r2SCAN+rVV10 predicts that the band of the Si-Cl stretch of Cl bonded to Si (2 modes per cell) at the reacting site after the step SiH2Cl2(g) → SiH2Cl* + Cl* (at the two atoms of one dimer (bare Si and bare Sn)) on H/Si(001)-(2×1) (fully covered apart from the reacting sites) (cell area 2.4 nm²) (remark: the product may have lower forms) has a lowest harmonic frequency in the band of 518 1/cm and a max. harmonic freq. in the band of 534 1/cm.